| Formula | Space group | Case | Functional | Remark | Result |
|---|---|---|---|---|---|
| BaCaAu2As2 | P-3m1 | - | PET-OMat-S (machine-learned potential) | - | C44 23.51 GPa; Poisson's ratio (Voigt–Reuss–Hill average) 0.284; longitudinal wave velocity of the polycrystalline aggregate 3.493 km s⁻¹; transverse elastic wave velocity in the polycrystal 1.918 km s⁻¹; Debye characteristic temperature from elastic data 216.3 K |
| AsCl3 | R-3, #148 | at 6 GPa | HSE06+D3 | without LO-TO splitting | top zone-centre optical mode 403 cm^-1 |
| LiNaO4PTl | I-4, #82 | - | MACE-MPA-0 (machine-learned potential) | - | G_VRH 17.99 GPa; Young's modulus (Voigt–Reuss–Hill average) 48.46 GPa; C11 92.03 GPa; C12 40.16 GPa; C13 40.71 GPa; C33 59.88 GPa |
| C4H10N2O4 | P212121, #19 | -0.5% biaxial strain in the (001) plane | r²SCAN+D3(BJ)-ATM | - | reciprocal of the direction-averaged inverse hole effective mass 4.160 m₀; energy relative to the unstrained structure 0.055 meV per atom; average in-plane stress (tensile positive) -0.222 GPa |
| SSc2SeTe | Pm, #6 | - | HSE06+D3(BJ) | doubtful: it includes the strain energy of another functional's geometry | formation enthalpy -1.84 eV atom⁻¹ |
| MoReS6Ti | P3m1, #156 | on the lattice of TiMoReSe6 | HISS | doubtful | highest spin magnetic moment among all atomic sites 0.032 μB |
| MgPb3S3Se | R3m, #160 | +4.5% biaxial strain in the (0001) plane, other dimensions held | revPBE0 | - | calculated band-gap energy 1.89 eV |
| NbNi3Si2 | C2/m | - | HSE06 | - | cell volume per atom 12.3 Å3/atom |
| ordered AgAl0.5Ga0.5S2 | I-42m, #121 | - | MACE-MPA-0 (machine-learned potential) | - | cell volume per atom 21.9 Å3/atom |
| Co5Ru | P-62m, #189 | - | PBEsol | - | average DOS within approximately ±0.2 eV of the Fermi level 1.463 states/eV per atom; spin polarization ratio near the Fermi energy 14.04 %; G_VRH 129.5 GPa; Young's modulus (Voigt–Reuss–Hill average) 328.6 GPa; C11 429.9 GPa; C12 169.2 GPa |
| Fe2Ni7 | P-62m, #189 | - | r²SCAN | - | cell volume per atom 10.9 Å3/atom |
| Ga2Hf5Ir | I4/mmm, #139 | - | PBEsol | - | bulk modulus B 138 GPa |